## Ta2Nb2CN3 (space group P-6m2), +1.6% biaxial strain in the (0001) plane, other dimensions held
SCAN results
remark: doubtful
mean density of states in a window of roughly ±0.2 eV centred on E_F: 0.376 states/eV per atom

## TaNbCN (space group R3m)
PBE results
mean density of states in a window of roughly ±0.2 eV centred on E_F: 0.283 states/eV per atom
mean Fermi velocity ⟨v_F⟩: 7.965 10⁵ m/s

## HfTa3O8 (space group P4/mmm)
MACE-MPA-0 (machine-learned potential) results
formation energy per atom: -2.81 eV/atom

## HfZrS4 (space group Cmmm), at 4 GPa
HSE06@PBE results
computed band gap E_g: 1.10 eV

## TaNbAsP (space group Pmm2), -1.5% biaxial strain in the (001) plane
r2SCAN results
V/N: 16.4 Å³ per atom

## TiTaSiGe (space group Pmmm), +2% uniaxial strain along [100], other dimensions held
PBE results
average nearest-neighbour interatomic distance: 2.629 Å
shortest center-to-vertex distance in the Ge coordination polyhedron: 2.613 Å
distance from germanium to the furthest atom in its first coordination sphere: 3.031 Å

## LaYAl2O6 (space group I-42m), -1.5% biaxial strain in the (001) plane
HSE06@PBE results
computed band gap E_g: 5.28 eV

## rock-salt CrN
PBE+D2 results
remark: not the ground state
magnetization M: 1.19 μB per atom